First-principles data

At the PBEsol ΔSCF on r2SCAN+rVV10 geometries level, a surface O atom (bonded to 3 Zn; 2.7 Å below the adsorbate-free surface's top heavy atom) beside intact adsorbed SiMe3Cl on fluorinated wurtzite ZnO(10-10), with 11.9 F per nm² (coverage 0.75 per nm²) (remark: its lab check passed, but had no case like this; the surface is metastable, as it has a lower form; at best metastable, as a reacted form is lower; a bond of the surface opens) shows a core-level O 1s binding energy (from the vacuum level of the adsorbate-free surface, calibrated to one measured line) of 536.55 eV and a core-level O 1s binding-energy shift (relative to the substrate's own line) of -0.64 eV.
At the PBEsol ΔSCF on r2SCAN+rVV10 geometries level, a surface O atom (bonded to 3 Hf, and to Si of the adsorbate; 1.3 Å below the adsorbate-free surface's top heavy atom) beside the adsorbed product of the step O-Si(OEt)3* + H2O → O-Si(OH)(OEt)2* + EtOH (earlier: Si(OEt)4 binds at O-H and loses OEt as EtOH) on hydroxylated monoclinic HfO2(-111), with 2.3 terminal OH and 2.3 bridging OH per nm² (coverage 0.76 per nm²) (remark: its lab check passed, but had no case like this; the product may have lower forms) shows a core-level O 1s binding energy (from the vacuum level of the adsorbate-free surface, calibrated to one measured line) of 535.59 eV and a core-level O 1s binding-energy shift (relative to the substrate's own line) of 0.24 eV.
According to HSE06 ΔSCF on r2SCAN+rVV10 geometries, an O atom (bonded to C, and to Al of the surface) of intact adsorbed HCHO on clean α-Al2O3(0001) (0.73 nm⁻² coverage) has a core-level O 1s binding energy (from the vacuum level of the adsorbate-free surface, calibrated to one measured line) of 536.12 eV and a core-level O 1s binding-energy shift (relative to the substrate's own line) of 0.88 eV.
According to PBEsol ΔSCF on r2SCAN+rVV10 geometries, a surface O atom (bonded to Si, and to Cu of the adsorbate; 0.2 Å below the adsorbate-free surface's top heavy atom) beside the adsorbed product of the step O-H* + Cu(acac)2 → O-Cu(acac)* + Hacac on (101)-oriented α-cristobalite SiO2 with a single-silanol surface concentration of 4.9 × 10¹⁴ cm⁻² (0.61 nm⁻² coverage) (remark: its lab check passed, but had no case like this; the product may have lower forms) has a core-level O 1s binding energy (from the vacuum level of the adsorbate-free surface, calibrated to one measured line) of 536.12 eV and a core-level O 1s binding-energy shift (relative to the substrate's own line) of -1.82 eV.
According to PBEsol ΔSCF on r2SCAN+rVV10 geometries, a surface O atom (bonded to Ir, and to Si of the adsorbate; 0.8 Å above the adsorbate-free surface's top heavy atom) beside intact adsorbed SiCl2 on (2×2)-O_fcc/Ir(111) at θ_O = 0.25 (0.98 nm⁻² coverage) (remark: its lab check passed, but had no case like this; a bond of the surface opens) has a core-level O 1s binding energy (from the Fermi level, calibrated to one measured line) of 529.39 eV.
According to HSE06 ΔSCF on r2SCAN+rVV10 geometries, an O atom (in HI2OTi; bonded to H and Ti, and to Ti of the surface; donating an H bond to O) of the adsorbed product of the step O-TiI3* + H2O → O-TiI2(OH)* + HI (earlier: TiI4 binds at O-H and loses I as HI) on hydroxyl-covered anatase TiO2(001) with a terminal OH density of 4.7 × 10¹⁴ cm⁻² (0.78 nm⁻² coverage) (remark: its lab check passed, but had no case like this; the real surface's full reconstruction is left out; the product may have lower forms) has a core-level O 1s binding energy (from the vacuum level of the adsorbate-free surface, calibrated to one measured line) of 536.54 eV and a core-level O 1s binding-energy shift (relative to the substrate's own line) of 0.79 eV.
At the r2SCAN ΔSCF on r2SCAN+rVV10 geometries level, a surface O atom (bonded to H and Zr; accepting an H bond from N; 0.4 Å above the adsorbate-free surface's top heavy atom) beside intact adsorbed benzotriazole on hydroxylated monoclinic ZrO2(-111) surface (4.5 bridging OH/nm²) (0.75 nm⁻² coverage) (remark: its lab check passed, but had no case like this; at best metastable, as a reacted form is lower; a bond of the surface opens) shows a core-level O 1s binding energy (from the vacuum level of the adsorbate-free surface, calibrated to one measured line) of 535.99 eV, a core-level O 1s binding-energy shift (relative to the substrate's own line) of 1.33 eV, an initial-state part of the O 1s shift (relative to the substrate's own line) of 0.23 eV and a final-state (screening) part of the O 1s shift (relative to the substrate's own line) of 1.10 eV.
At the r2SCAN ΔSCF on r2SCAN+rVV10 geometries level, a surface O atom (bonded to 3 Cu, and to Si of the adsorbate; level with the adsorbate-free surface's top heavy atom) beside reacted SiMe3Cl (split into C3H9Si (on Cu and O) and Cl (on Cu)) on bare, unpassivated (111) Cu2O (0.81 nm⁻² coverage) (remark: its lab check passed, but had no case like this; another termination may be more stable; the surface is metastable, as it has a lower form; includes a rearrangement of the slab; other products may be lower) shows a core-level O 1s binding energy (from the vacuum level of the adsorbate-free surface, calibrated to one measured line) of 536.94 eV, a core-level O 1s binding-energy shift (relative to the substrate's own line) of 1.21 eV, an initial-state part of the O 1s shift (relative to the substrate's own line) of 0.48 eV and a final-state (screening) part of the O 1s shift (relative to the substrate's own line) of 0.73 eV.
At the PBEsol ΔSCF on r2SCAN+rVV10 geometries level, a surface O atom (bonded to 2 Ga, and to Ge of the adsorbate; level with the adsorbate-free surface's top heavy atom) beside reacted GeH4 (split into GeH3 (on O) and H (on Ga)) on bare (010) face of beta-Ga2O3 (0.73 nm⁻² coverage) (remark: its lab check passed, but had no case like this; the surface is metastable, as it has a lower form; other products may be lower) shows a core-level O 1s binding energy (from the vacuum level of the adsorbate-free surface, calibrated to one measured line) of 537.13 eV and a core-level O 1s binding-energy shift (relative to the substrate's own line) of 0.71 eV.
At the r2SCAN ΔSCF on r2SCAN+rVV10 geometries level, an O atom (in Cl2OV; bonded to V) of the adsorbed product of the step N-H* + VOCl3 → N-VOCl2* + HCl on β-Si3N4 (0001) with surface densities of 6.0 nm⁻² for NH2 and 6.0 nm⁻² for NH (0.67 nm⁻² coverage) (remark: its lab check passed, but had no case like this; the product may have lower forms; less sure, as electrons probably drifted into a level that the hole pulls down) shows a core-level O 1s binding energy (from the vacuum level of the adsorbate-free surface, calibrated to one measured line) of 535.02 eV.
According to PBEsol ΔSCF on r2SCAN+rVV10 geometries, an O atom (in C5HF6O2; bonded to C, and to In of the surface; accepting an H bond from O; one of 2 alike) of reacted hexafluoroacetylacetone (enol) (split into C5HF6O2 (on In) and H (on O)) on hydroxylated bixbyite In2O3(111), with 3.4 bridging OH per nm² (coverage 0.56 per nm²) (remark: its lab check passed, but had no case like this; other products may be lower) has a core-level O 1s binding energy (from the vacuum level of the adsorbate-free surface, calibrated to one measured line) of 536.36 eV and a core-level O 1s binding-energy shift (relative to the substrate's own line) of 2.30 eV.
At the LAK ΔSCF on r2SCAN geometries level, an O atom (bonded to 4 Hf at 2.11 to 2.37 Å; 3.7 Å from the defect's centre; 4.3 Å into the monoclinic HfO2(001) from the electrode's outer plane) at H on O's site (1.6 Å into the monoclinic HfO2(001) from the electrode's outer plane) in a stack of (001)-oriented monoclinic HfO2 between (001)-oriented Ti3AlC electrodes (remark: atoms' shifts narrowly missed their lab check; one small model of the interface; the stack's own moments are left out; the oxide's binding energies are probably too high) shows a core-level O 1s binding energy (from the Fermi level, calibrated to one measured line) of 531.67 eV.
At the r2SCAN ΔSCF on r2SCAN+rVV10 geometries level, a surface O atom (bonded to Mo of the adsorbate; 3.6 Å above the adsorbate-free surface's top heavy atom) beside reacted MoF6 (split into F5MoO (with O from the slab, on La) and F (on La)) on bare hexagonal La2O3(0001) surface (0.83 nm⁻² coverage) (remark: its lab check passed, but had no case like this; other products may be lower; a little less sure, as it converged slowly) shows a core-level O 1s binding energy (from the vacuum level of the adsorbate-free surface, calibrated to one measured line) of 536.83 eV.
At the RPBE ΔSCF on r2SCAN+rVV10 geometries level, an O atom (bonded to C; one of 7 alike) of intact adsorbed Co2(CO)8 on pristine CoSi2(111) terminated by a complete Si–Co–Si triple layer (0.91 nm⁻² coverage) (remark: its lab check passed, but had no case like this; at best metastable, as a reacted form is lower; a charge-transfer final state, so the main line may lie higher) shows a core-level O 1s binding energy (from the Fermi level, calibrated to one measured line) of 533.06 eV.
According to PBEsol ΔSCF on r2SCAN+rVV10 geometries, a surface O atom (bonded to 2 Zn, and to Hf of the adsorbate; accepting an H bond from O; 1.7 Å below the adsorbate-free surface's top heavy atom) beside the adsorbed product of the step O-H* + O-Hf(NMe2)3* → (O)2Hf(NMe2)2* + HNMe2 (earlier: Hf(NMe2)4 binds at O-H and loses NMe2 as HNMe2) on amorphous InGaZnO4 surface with OH at an areal density of 6.9 nm⁻² (0.86 nm⁻² coverage) (remark: its lab check passed, but had no case like this; one small patch, and a learned potential made the glass; the surface is metastable, as it has a lower form; the product may have lower forms) has a core-level O 1s binding energy (from the vacuum level of the adsorbate-free surface, calibrated to one measured line) of 534.52 eV and a core-level O 1s binding-energy shift (relative to the substrate's own line) of -0.13 eV.
At the LAK ΔSCF on r2SCAN geometries level, an O atom (bonded to 1 Pt at 2.05 Å and 2 Zr at 2.07 to 2.14 Å; 2.1 Å into the amorphous ZrO2 from the electrode's outer plane) in a stack of pair of Pt(111) electrodes separated by amorphous ZrO2 (remark: atoms' shifts narrowly missed their lab check; one small model of the interface; the oxide's binding energies are probably too high) shows a core-level O 1s binding energy (from the Fermi level, calibrated to one measured line) of 529.14 eV.
At the HSE06 ΔSCF on r2SCAN+rVV10 geometries level, a surface O atom (bonded to H and Sn, and to Ga of the adsorbate; donating an H bond to O; 0.1 Å above the adsorbate-free surface's top heavy atom) beside the adsorbed product of the step O-H* + GaMe3 → O-GaMe2* + CH4 on hydroxylated rutile SnO2(110) with 4.7 terminal and 4.7 bridging OH per nm² (0.78 nm⁻² coverage) (remark: its lab check passed, but had no case like this; the product may have lower forms) shows a core-level O 1s binding energy (from the vacuum level of the adsorbate-free surface, calibrated to one measured line) of 537.28 eV and a core-level O 1s binding-energy shift (relative to the substrate's own line) of 1.25 eV.
According to HSE06 ΔSCF on r2SCAN+rVV10 geometries, a surface O atom (bonded to H and 3 Y; 0.3 Å below the adsorbate-free surface's top heavy atom) beside reacted SiMe3Cl (split into C3H9Si (on O) and Cl (on Y)) on OH-terminated bixbyite Y2O3(111) with a bridging OH density of 3.1 nm⁻² (0.52 nm⁻² coverage) (remark: its lab check passed, but had no case like this; other products may be lower) has a core-level O 1s binding energy (from the vacuum level of the adsorbate-free surface, calibrated to one measured line) of 535.96 eV and a core-level O 1s binding-energy shift (relative to the substrate's own line) of 3.15 eV.
At the r2SCAN ΔSCF level, an O atom (bonded to 1 Si at 1.66 Å and 3 Mo at 2.20 to 2.33 Å; 3.7 Å from the defect's centre; 1.7 Å into the amorphous SiO2 from the electrode's outer plane) at interstitial C (0.3 Å outside the electrode's outer plane) in a stack of a-SiO2 between two Mo(110) contacts (1.8 extra O/nm²) (remark: atoms' shifts narrowly missed their lab check; one small model of the interface; the stack has a lower, rebuilt form; the oxide's binding energies are probably too high) shows a core-level O 1s binding energy (from the Fermi level, calibrated to one measured line) of 531.79 eV.